Simulation summary

With r2SCAN+rVV10, we obtain for a Si atom (in Cl2HSi; bonded to H and 2 Cl, and to N of the surface) of reacted SiHCl3 (split into Cl2HSi (on N and Si) and Cl (on Si)) on bare β-Si3N4(0001) (coverage 0.67 per nm²) (remark: the surface is metastable, as it has a lower form; other products may be lower) a bond length Si-H of 1.45 Å, a shortest bond length Si-Cl of 2.02 Å, a longest bond length Si-Cl of 2.17 Å, a bond length Si-N (to the surface) of 1.70 Å and a height above the adsorbate-free surface's top heavy atom of 1.1 Å.